First-principles data

YPt2In in Fm-3m by DFT-r2SCAN => crystallographic density Dx 12.76 g/cm^3, energy relative to competing phases 84 meV/atom, cohesive energy (E_coh) 5.45 eV/atom, Fermi-level density of states 0.41 per eV per atom
KAlTe2 in C2/c by r2SCAN+rVV10 => crystallographic density Dx 3.80 g/cm^3, energy relative to competing phases 10 meV/atom, cohesive energy (E_coh) 3.36 eV/atom
LaTcSi in P4/nmm by DFT-r2SCAN => crystallographic density Dx 6.67 g/cm^3, energy relative to competing phases -20 meV/atom, cohesive energy (E_coh) 5.59 eV/atom, Fermi-level density of states 0.52 per eV per atom
Li3MgZrN3 in R3m by DFT-r2SCAN => crystallographic density Dx 3.66 g/cm^3, energy relative to competing phases 33 meV/atom, cohesive energy (E_coh) 4.39 eV/atom
Ag2LuScO4 in R-3m by r2SCAN+rVV10 => crystallographic density Dx 7.14 g/cm^3, energy relative to competing phases 22 meV/atom, cohesive energy (E_coh) 5.81 eV/atom
inverse perovskite Sc3AlN by r2SCAN+rVV10 => crystallographic density Dx 3.44 g/cm^3, energy relative to competing phases -80 meV/atom, cohesive energy (E_coh) 5.46 eV/atom, Fermi-level density of states 0.48 per eV per atom
Cs2AgSbCl6 double perovskite by r2SCAN+rVV10 => crystallographic density Dx 3.93 g/cm^3, energy relative to competing phases -13 meV/atom, cohesive energy (E_coh) 3.13 eV/atom
RbAc2CuTeSe3 in Cmcm by DFT-r2SCAN => crystallographic density Dx 5.93 g/cm^3, energy relative to competing phases 44 meV/atom, cohesive energy (E_coh) 4.42 eV/atom
KPdTlAs2 in Cmcm by r2SCAN+rVV10 => crystallographic density Dx 6.18 g/cm^3, cohesive energy (E_coh) 3.13 eV/atom
AlP3 in Im-3 by DFT-r2SCAN => crystallographic density Dx 2.74 g/cm^3, energy relative to competing phases 143 meV/atom, cohesive energy (E_coh) 3.67 eV/atom, Fermi-level density of states 0.23 per eV per atom
Cu2WS4 in P-42m by r2SCAN+D4 => crystallographic density Dx 4.80 g/cm^3, energy relative to competing phases 36 meV/atom
La2BeN2 in I4/mmm by r2SCAN+rVV10 => crystallographic density Dx 6.43 g/cm^3, cohesive energy (E_coh) 5.65 eV/atom, Fermi-level density of states 0.428 per eV per atom
MgSO4·H2O in C2/c by r2SCAN+rVV10 => crystallographic density Dx 2.64 g/cm^3, energy relative to competing phases -26 meV/atom, cohesive energy (E_coh) 4.49 eV/atom; vs measured: density = 2.57 g/cm³ (monoclinic, 298 K)
RaBaNH in R-3m by r2SCAN+rVV10 => crystallographic density Dx 6.39 g/cm^3, energy relative to competing phases 21 meV/atom, cohesive energy (E_coh) 3.38 eV/atom
ZnHfF6 in R-3 by DFT-r2SCAN => crystallographic density Dx 5.12 g/cm^3, energy relative to competing phases 10 meV/atom, cohesive energy (E_coh) 5.15 eV/atom
Na2SnAs2 in Cmc2_1 by r2SCAN+rVV10 => crystallographic density Dx 4.21 g/cm^3, cohesive energy (E_coh) 2.79 eV/atom
NaCa3SnSb in Pmn2_1 by DFT-r2SCAN => crystallographic density Dx 3.46 g/cm^3, energy relative to competing phases 13 meV/atom, cohesive energy (E_coh) 3.04 eV/atom
K3OBr in C2/m by DFT-r2SCAN => crystallographic density Dx 2.36 g/cm^3, energy relative to competing phases 46 meV/atom, cohesive energy (E_coh) 2.80 eV/atom
Ca3YS4 in I4/mmm by DFT-PBEsol => crystallographic density Dx 3.25 g/cm^3, Fermi-level density of states 0.22 per eV per atom
Ti3ZnB4 in Pmmm by DFT-r2SCAN => crystallographic density Dx 5.17 g/cm^3, energy relative to competing phases 14 meV/atom, cohesive energy (E_coh) 5.93 eV/atom, Fermi-level density of states 0.18 per eV per atom
KSbP2S6 in P2_1 by r2SCAN+rVV10 => crystallographic density Dx 2.83 g/cm^3, energy relative to competing phases -28 meV/atom, cohesive energy (E_coh) 3.51 eV/atom
ScZrPdN in Cmcm by DFT-r2SCAN => crystallographic density Dx 7.00 g/cm^3, energy relative to competing phases 145 meV/atom, cohesive energy (E_coh) 5.96 eV/atom, Fermi-level density of states 0.53 per eV per atom
NdZnSbO in P4/nmm by DFT-r2SCAN => crystallographic density Dx 6.94 g/cm^3, energy relative to competing phases -47 meV/atom
beta-Ga2Se3 in Cc by r2SCAN+rVV10 => crystallographic density Dx 5.08 g/cm^3, energy relative to competing phases -25 meV/atom, cohesive energy (E_coh) 3.53 eV/atom; vs measured: Ga2Se3 (phase not stated): cohesive energy = 3.37 eV per atom (heats of formation)
orthorhombic GeS in Pnma by DFT-r2SCAN => crystallographic density Dx 3.93 g/cm^3, energy relative to competing phases 44 meV/atom, cohesive energy (E_coh) 3.67 eV/atom; vs measured: density = 4.2 g/cm³ (orthorhombic, B16 type), cohesive energy = 715 kJ/mol (heats of formation)
Cs2NaNbS4 in I-42m by r2SCAN+rVV10 => crystallographic density Dx 3.39 g/cm^3, energy relative to competing phases 66 meV/atom, cohesive energy (E_coh) 4.12 eV/atom
NaBa2(HF2)F4 in C2/m by DFT-r2SCAN => crystallographic density Dx 4.21 g/cm^3, energy relative to competing phases 42 meV/atom, cohesive energy (E_coh) 4.70 eV/atom
PdAuCd2 in Fm-3m by DFT-PBEsol => crystallographic density Dx 12.65 g/cm^3, Fermi-level density of states 0.31 per eV per atom
Lu3In in P6_3/mmc by DFT-r2SCAN => crystallographic density Dx 10.05 g/cm^3, energy relative to competing phases 9 meV/atom, cohesive energy (E_coh) 4.15 eV/atom, Fermi-level density of states 0.78 per eV per atom
LiRhAl2 in Fm-3m by DFT-PBEsol => crystallographic density Dx 5.09 g/cm^3, Fermi-level density of states 0.37 per eV per atom
PbI2 in Pnma by r2SCAN+rVV10 => crystallographic density Dx 6.68 g/cm^3, cohesive energy (E_coh) 2.70 eV/atom; vs measured: PbI2 (2H, P-3m1): density = 6.16 g/cm³; PbI2 (P-3m1): cohesive energy = 139.7 kcal/mol
SrZnSi in P-6m2 by DFT-PBEsol => crystallographic density Dx 4.31 g/cm^3, Fermi-level density of states 0.41 per eV per atom; vs measured: SrZnSi (Ni2In type, P63/mmc): density = 4.13 g/cm³ (direct density measurement)